Computed values

tetragonal Rb$_{3}$NbO$_{8}$ [I-42m], under biaxial strain of -1.5% in the (100) plane, other dimensions fixed
functional: r²SCAN
remark: doubtful
hole eff. mass (directional harmonic avg.): 4.254 m₀